Computed values

DFT-r2SCAN predicts that the (100) face of SrZrGeO5 (space group C2/c) has an ionisation energy of 6.39 eV. DFT-r2SCAN gives Hf3Nb2Ga3 (space group P63/mcm) a formation energy of -0.54 eV atom⁻¹.